DFT results

Task: estimate the DFT-PBEsol result for Mn replacing Ir at the coincidence heterointerface of IrAl(110) and the Ta-terminated (0001) face of WC-prototype TaN (one impurity atom per 1.14 nm², near-coincidence match of 9:16 surface cells, in-plane rotation 5.9°, misfit accommodated by straining TaN -0.4% and -4.2%) (remark: not checked against measurements; an idealized interface, with no sites tried inside the TaN).
Answer: segregation energy from a substitutional site in bulk IrAl (negative if bound) (most stable site) 0.79 eV